## ZnGa3TiN5 in C2221, temperature: 300
DFT-r2SCAN results
lattice thermal conductivity in its best direction at 300 K by the Boltzmann equation in r2SCAN: 62.94 W/(m K)
mean lattice thermal conductivity with one isotope of each element at 300 K by the Boltzmann equation in r2SCAN: 61.07 W/(m K)
share of the heat-carrying phonons' scattering that is by four-phonon collisions at 300 K by the Boltzmann equation in r2SCAN: 4 %
free path beyond which half of the heat is carried at 300 K by the Boltzmann equation in r2SCAN: 267.3 nm
lattice thermal conductivity along a at 300 K by the Boltzmann equation in r2SCAN: 60.11 W/(m K)
lattice thermal conductivity along b at 300 K by the Boltzmann equation in r2SCAN: 48.23 W/(m K)

## tetragonal LiYO2 in I41/amd
DFT-r2SCAN results
calculated least direct gap: 5.05 eV